Relaxed structures from a DFT study of N on O's site near the interface of amorphous HfO2 on amorphous InGa3Zn2O8

They can include metastable forms and reference structures, such as a clean host or a free molecule. Learned potentials proposed many of the starting structures, and made any amorphous part.

A periodic cell (Ga60Hf80In20NO319Zn40, charge +1), relaxed in HSE06:
520
Lattice="11 11 0 -11 11 0 0 0 25.96" pbc="T T T"
O -4.693 8.372 0.007
O 6.282 8.377 0.015
Ga 0.857 4.822 0.207
Ga 0.862 15.849 0.192
O 0.634 1.325 0.371
O 0.624 12.335 0.389
Ga -9.171 9.34 0.554
Ga 1.806 9.339 0.568
O 4.507 5.741 0.736
O -6.689 10.984 0.655
O 4.283 10.989 0.672
O 4.517 16.75 0.735
O 0.55 8.022 0.809
O 0.561 19.029 0.803
O -7.524 8.461 0.91
O 3.453 8.461 0.912
O -0.727 5.823 0.954
Zn -6.231 12.89 0.985
Zn 4.75 12.896 0.996
O -0.722 16.841 0.951
In -1.282 2.438 1.083
In -1.281 13.449 1.103
O -3.291 9.954 1.318
O 7.694 9.956 1.325
O 1.835 5.502 1.678
O -3.804 5.861 1.716
Zn -3.714 11.849 1.715
Zn 7.274 11.847 1.716
O 1.841 16.503 1.673
O -3.816 16.867 1.719
Zn -3.91 7.966 1.793
Zn 7.077 7.968 1.79
In -1.223 9.821 1.842
In 9.783 9.812 1.818
O -9.954 10.357 1.923
O 1.024 10.36 1.941
Ga -6.477 9.779 2.094
Ga 4.5 9.786 2.104
Ga -9.584 12.3 2.106
Ga 1.392 12.3 2.132
Zn -5.293 15.588 2.098
Zn 5.714 15.581 2.077
O -7.836 13.039 2.173
O 3.144 13.031 2.189
O -4.792 13.632 2.159
O 6.214 13.622 2.154
Ga 0.515 6.768 2.264
Ga 0.53 17.77 2.264
O -1.965 18.788 2.332
O 0.597 3.039 2.365
O -1.951 7.787 2.352
O 9.348 11.858 2.442
O 0.582 14.036 2.39
Ga -2.099 5.602 2.549
In 3.465 6.781 2.45
O -1.66 11.869 2.474
Ga -2.097 16.624 2.538
In 3.49 17.768 2.45
O -2.104 3.717 2.551
O -2.108 14.737 2.559
Zn 2.649 3.85 2.709
Zn 2.623 14.852 2.691
O -5.756 8.08 2.87
O 5.222 8.098 2.863
O -5.206 11.059 2.991
O 5.769 11.067 3.011
O 1.717 7.856 3.148
O 1.744 18.85 3.134
O 4.234 4.951 3.385
O 4.242 15.9 3.369
O -7.642 10.191 3.458
O 3.331 10.184 3.471
O -0.4 5.794 3.55
Zn -3.461 13.896 3.638
Zn 7.543 13.888 3.632
O -0.395 16.802 3.55
Ga -9.468 9.663 3.697
Ga 1.499 9.665 3.723
Zn -6.924 12.033 3.698
Zn 4.043 12.028 3.708
Ga 0.189 4.077 3.866
Ga 0.171 15.079 3.884
O -0.694 20.651 3.949
O -0.7 9.663 3.984
O -9.804 11.774 4.028
O 1.17 11.784 4.066
O -2.802 6.045 4.319
O -2.805 17.082 4.298
In 10.11 11.817 4.442
In -1.933 7.957 4.491
Ga -4.232 10.66 4.478
Ga 6.761 10.7 4.494
In -0.911 11.817 4.499
In -1.955 18.991 4.476
O 1.913 4.285 4.571
O 1.907 15.274 4.568
Ga -5.506 7.854 4.718
Ga 5.452 7.922 4.707
O -3.879 8.895 4.683
O 7.101 8.932 4.69
O 3.485 6.948 4.9
O -2.967 11.997 4.94
O 8.057 12.007 4.919
O 3.527 17.901 4.863
O -0.711 2.979 5.024
O -0.755 13.991 5.038
O -4.391 14.616 5.117
Ga 3.46 5.102 5.166
O 6.668 14.552 5.166
Ga 3.478 16.055 5.15
O -7.291 13.01 5.263
O 3.723 12.961 5.307
O 1.646 20.305 5.543
Ga -3.722 5.188 5.628
O 1.614 9.351 5.578
Ga -3.775 16.243 5.566
O 5.918 6.502 5.731
O -5.054 6.432 5.755
O -5.103 11.264 5.976
O 5.93 11.325 6.013
In -9.073 12.272 5.965
In 1.901 12.303 5.999
Ga 2.783 8.1 6.121
Ga 2.808 19.047 6.083
Zn 5.103 13.923 6.207
Zn -5.933 13.956 6.204
O -6.385 8.699 6.333
O 4.593 8.78 6.315
O -0.154 0.299 6.43
O -1.245 7.938 6.437
O -1.281 18.938 6.436
O -0.184 11.38 6.556
Zn 0.058 20.303 6.643
Zn 0.015 9.371 6.674
Ga 7.534 12.24 6.749
Ga -0.53 3.488 6.776
O 4.07 4.599 6.849
Ga -3.533 12.15 6.764
Ga -0.569 14.439 6.801
O 4.088 15.542 6.828
Ga -6.224 10.389 7.099
Ga 4.74 10.467 7.079
O -0.342 5.226 7.217
O 0.975 2.539 7.343
O -2.957 5.169 7.331
O -7.933 11.033 7.324
O 1.054 13.702 7.293
O -0.467 16.186 7.303
O -3.055 16.264 7.292
Zn -5.32 7.249 7.441
Zn 5.663 7.311 7.411
O 3.023 11.06 7.377
O -1.894 2.39 7.51
Ga -1.83 6.641 7.601
O -4.659 13.359 7.585
O -1.906 13.378 7.601
Ga -1.844 17.652 7.612
O 2.098 7.555 7.73
O 6.389 13.384 7.659
O 2.099 18.433 7.656
O -2.677 10.808 7.788
O 8.351 10.909 7.832
Ga 10.082 11.78 8.033
O -3.556 7.669 8.201
Ga -1.072 11.686 8.204
Zn 0.961 16.931 8.214
Zn 0.996 5.994 8.257
O 7.389 7.754 8.267
O -5.191 10.422 8.606
O 5.736 10.497 8.627
O 0.504 20.809 8.572
O 0.41 9.873 8.658
In -3.327 14.679 8.712
Ga 4.238 4.762 8.787
Ga -3.535 9.426 8.831
Ga 7.435 9.529 8.811
Ga 4.247 15.68 8.756
In -3.234 3.581 8.861
O -6.416 6.66 8.931
O 4.597 6.818 8.929
Ga -8.74 10.384 8.85
Ga 2.198 10.399 8.887
Zn 1.863 2.673 8.97
Zn 1.756 13.714 8.994
Zn 5.503 12.544 9.137
O -7.152 13.935 9.122
O 3.782 13.875 9.108
O -0.723 6.968 9.163
Zn -5.454 12.529 9.197
O -0.807 18.005 9.206
Ga 2.875 18.425 9.401
Ga 2.9 7.508 9.461
O -7.499 9.203 9.528
O 6.036 15.602 9.522
O -4.979 15.77 9.528
O 2.373 16.493 9.528
O 2.46 5.563 9.571
O 3.483 9.314 9.642
O -0.713 1.12 9.838
O -8.899 11.827 9.922
Ga -0.262 8.74 10.001
O 8.987 9.576 10.042
O 1.972 11.827 9.98
O -1.051 12.038 10.041
Ga -0.199 19.787 9.961
O -2.051 9.372 10.101
O -3.797 13.136 10.129
In -4.605 6.579 10.194
In 6.395 6.761 10.174
O 7.452 12.82 10.245
O -1.789 4.136 10.259
O -4.581 8.791 10.461
O 6.509 9.043 10.542
O -2.213 15.304 10.469
Ga -1.355 5.89 10.6
O 1.383 7.916 10.599
Ga 8.733 11.521 10.561
O 1.376 18.848 10.565
O 1.313 3.246 10.72
Ga -6.114 9.888 10.668
Ga 4.899 10.013 10.702
Ga -1.422 16.959 10.687
O -6.103 11.712 10.808
O 1.184 14.211 10.762
O 4.965 11.901 10.884
Ga -2.672 11.963 10.978
O -2.76 6.869 11.1
In -7.565 13.109 11.147
In 3.262 13.157 11.142
Zn 0.52 11.462 11.166
O -2.766 18.069 11.162
Zn -10.218 11.521 11.252
Ga 1.877 15.948 11.347
Ga 1.966 4.933 11.388
O 0.073 5.419 11.643
Ga -3.049 8.825 11.633
O 3.562 15.163 11.601
O -0.008 16.344 11.644
O 3.636 4.122 11.666
Zn -3.633 14.522 11.704
O 0.144 20.676 11.741
In -0.551 3.244 11.805
Ga 8.01 8.902 11.752
O 0.06 9.618 11.834
O 5.288 6.676 11.92
Zn 6.39 13.011 11.897
O -5.592 6.451 11.991
O -3.358 10.72 12.145
In -0.599 14.116 12.096
N 8.425 10.818 12.28
O -6.528 9.3 12.354
O 4.539 9.458 12.401
Ga 1.144 8.079 12.502
O -2.505 13.07 12.49
Ga 1.095 19.104 12.461
Ga 4.881 5.062 12.562
Ga 4.924 15.841 12.58
O -0.035 1.454 12.775
O 2.141 6.399 12.792
O -8.284 11.991 12.762
O 2.059 17.377 12.773
O 7.339 11.526 12.917
O 2.964 12.156 12.882
O 0.14 12.257 12.913
O 5.845 14.345 13.144
O -4.86 14.856 13.084
Zn -5.289 8.009 13.162
Zn 5.683 8.108 13.234
O 1.29 3.798 13.319
O -3.379 8.27 13.32
Zn 10.143 10.63 13.294
O -0.46 18.445 13.337
O -0.382 7.431 13.415
O 7.571 8.388 13.445
Zn -0.706 10.449 13.423
O 1.183 14.726 13.38
Zn -7.62 10.255 13.52
O -1.39 4.157 13.614
Zn 3.457 10.364 13.577
O -1.42 15.275 13.699
Hf 0.177 5.498 13.811
Hf 0.181 16.546 13.818
Hf -3.63 11.825 14.036
O 2.075 19.656 14.015
Hf 1.734 2.074 14.116
O 2.121 8.659 14.087
Hf 1.748 13.007 14.187
O 4.229 5.236 14.317
O 4.23 16.236 14.286
Zn -2.012 7.615 14.5
Zn -2.042 18.603 14.548
Hf 3.126 17.916 14.621
Hf 3.139 6.907 14.693
O -2.209 10.684 14.695
O -6.103 7.876 14.918
Hf 7.055 11.705 14.889
O -5.336 12.83 14.861
O 4.935 7.789 14.988
O 0.069 21.462 14.967
O 0.186 10.436 15.13
O -4.878 10.45 15.201
Hf -5.67 14.789 15.173
O 1.571 5.731 15.307
O -8.025 10.856 15.334
O 2.854 10.982 15.282
O 5.335 12.731 15.314
O -2.5 13.126 15.282
Hf 5.077 14.699 15.295
O 1.586 16.738 15.289
O 5.712 10.288 15.45
O 8.505 13.12 15.364
O -7.88 13.841 15.427
O -4.101 4.8 15.544
O -1.045 5.851 15.525
O 8.463 10.545 15.511
O 2.977 14.018 15.523
Hf -2.237 4.145 15.577
O -3.963 15.879 15.609
O -1.004 16.909 15.558
Hf -2.11 15.131 15.664
O 0.662 1.847 15.789
O 0.602 12.855 15.857
O -2.991 7.849 16.14
Hf 1.48 9.386 16.118
Hf -1.109 11.782 16.095
Hf 1.444 20.445 16.072
Hf 9.912 11.763 16.193
O -3.038 18.71 16.217
Hf -4.834 8.701 16.344
Hf -6.312 11.544 16.25
Hf 6.176 8.593 16.488
O 2.629 18.71 16.517
O 2.718 7.707 16.593
Hf 4.325 11.306 16.651
O -0.082 19.049 16.706
O -0.056 8.02 16.778
O -0.071 3.955 16.946
O -0.084 15.015 16.942
Hf 0.518 6.045 17.007
Hf 0.573 17.131 17.002
Hf 1.848 2.933 17.152
Hf 1.778 13.985 17.207
O -5.719 14.926 17.167
O 5.199 14.979 17.256
O -6.281 9.738 17.423
O -2.604 4.272 17.579
O 5.424 7.084 17.635
O -5.56 7.159 17.564
O -1.043 10.345 17.559
O 10.164 10.327 17.622
O 2.343 10.29 17.698
O -4.992 12.124 17.687
O 5.946 12.075 17.734
O -2.577 15.26 17.65
Hf -4.274 5.505 17.833
Hf -1.948 8.443 17.82
O 4.827 9.632 17.813
O -8.886 10.064 17.824
O -7.51 12.744 17.825
Hf -4.205 16.5 17.845
Hf -1.9 19.462 17.786
O -1.527 1.744 17.949
O -1.497 12.81 17.866
O 3.426 12.807 17.929
O 2.087 4.821 17.957
O -3.677 9.555 18.002
O 7.393 9.552 18.025
O 2.085 15.848 17.976
Hf -7.399 8.082 18.346
Hf 3.611 7.983 18.466
O 1.041 1.738 18.605
O -2.857 6.765 18.691
O 0.969 12.769 18.696
O -2.821 17.787 18.712
Hf -0.983 3.578 18.807
Hf -5.752 13.739 18.843
Hf -0.976 14.625 18.837
O -0.309 5.7 18.863
Hf 5.23 13.732 18.888
O -0.296 16.737 18.855
O 1.632 7.521 19.032
O 1.636 18.539 19.005
Hf -0.883 11.46 19.245
Hf 6.476 10.916 19.347
Hf -4.474 10.974 19.335
Hf -8.343 11.437 19.293
Hf 10.107 11.385 19.333
Hf 2.598 11.475 19.426
O -4.905 15.647 19.493
O 6.096 15.651 19.512
O -0.93 8.318 19.595
O 3.794 17.393 19.615
O -0.924 19.37 19.584
O 3.782 6.337 19.652
O -4.061 13.041 19.845
Hf 1.73 5.591 19.894
O 6.901 13.019 19.882
Hf 1.75 16.642 19.889
O -7.57 9.398 19.985
O -6.36 11.889 19.979
O 4.58 11.886 20.034
O 3.277 9.38 20.066
O 0.78 10.635 20.085
O -2.198 4.431 20.17
O -10.177 10.702 20.186
O -2.567 10.776 20.154
O 8.383 10.765 20.181
O -2.182 15.478 20.205
O 0.695 3.876 20.263
O 0.689 14.927 20.303
Hf -1.603 6.404 20.413
O -6.849 14.385 20.441
Hf -1.591 17.443 20.424
O -1.117 2.049 20.498
O -1.17 13.085 20.484
O 4.13 14.394 20.466
Hf 0.882 19.71 20.538
Hf 0.876 8.675 20.58
O 6.141 9.733 21.017
O -4.8 9.758 20.994
O -8.643 12.565 21.123
Hf 4.696 5.264 21.198
O 2.286 12.586 21.195
Hf 4.688 16.305 21.168
O 0.357 6.694 21.278
O -2.933 7.644 21.343
Hf -3.401 14.264 21.304
Hf 7.57 14.274 21.311
O 0.372 17.748 21.273
O -2.954 18.654 21.345
Hf 0.576 2.32 21.521
Hf 0.507 13.378 21.552
O 2.613 5.529 21.73
O 2.631 16.579 21.724
Hf -6.611 9.029 21.829
Hf -2.844 9.582 21.846
Hf 4.336 9.015 21.878
Hf 8.112 9.582 21.866
O -0.733 20.462 21.949
O -4.431 4.883 22.018
O -5.715 7.163 21.985
O 5.259 7.151 21.997
O -0.692 9.45 21.965
Hf -6.813 12.971 22.014
O -4.408 15.879 22.015
O 2.268 8.362 22.137
Hf 4.162 12.994 22.055
O 2.295 19.409 22.077
O -1.936 5.592 22.406
O -1.917 16.639 22.426
O -6.789 10.934 22.514
O 4.159 10.935 22.536
O -4.794 13.133 22.512
O 6.167 13.136 22.535
Hf -3.778 6.638 22.935
O -6.791 14.947 22.908
O 4.182 14.964 22.918
Hf -3.783 17.639 22.941
O -2.369 2.806 22.972
O -2.333 13.827 22.971
O 0.443 3.473 23.131
Hf 1.616 6.691 23.08
Hf 1.636 17.751 23.067
O 0.428 0.927 23.233
O 0.44 14.51 23.16
O 0.402 11.95 23.252
O -3.754 8.666 23.515
O 7.224 8.661 23.534
O -2.292 10.72 23.516
O 8.682 10.725 23.525
Hf -0.297 10.139 23.782
Hf -0.323 21.149 23.759
Hf -1.388 4.373 23.899
Hf -1.391 15.409 23.917
O 0.329 8.165 23.967
O -6.71 8.905 23.997
O 4.263 8.903 24.019
O -7.841 12.687 24.017
O 0.335 19.197 23.956
O 3.146 12.693 24.053
O 3.108 6.337 24.396
Hf -3.911 13.191 24.41
Hf 7.07 13.192 24.42
O 3.108 17.362 24.398
O 0.304 5.759 24.521
O -5.204 5.958 24.476
O 5.793 5.953 24.478
O 0.317 16.792 24.514
Hf -7.07 10.837 24.551
Hf 3.907 10.839 24.571
Hf 1.259 2.177 24.658
O -2.473 6.475 24.681
O -4.917 11.287 24.671
O 6.055 11.284 24.683
Hf 1.243 13.19 24.676
O -2.474 17.481 24.699
Hf 4.131 4.471 24.788
Hf 4.125 15.488 24.793
O -9.064 10.267 24.954
O 1.895 10.265 24.96
O -2.981 3.891 25.115
O -2.99 14.902 25.107
Hf -3.488 9.946 25.154
Hf 7.492 9.952 25.169
Hf -0.802 7.335 25.4
Hf 4.632 7.443 25.364
Hf -6.352 7.459 25.354
O -5.594 13.991 25.4
O 5.395 14.004 25.415
Hf -0.796 18.351 25.396
O -0.336 3.477 25.531
O 2.322 3.812 25.472
O -1.377 9.388 25.529
O -0.34 14.5 25.548
O 2.319 14.824 25.478
O -1.386 20.394 25.529
Zn -3.786 5.482 25.813
Zn -3.796 16.482 25.821
O -2.803 12.275 25.897
O 8.181 12.259 25.89
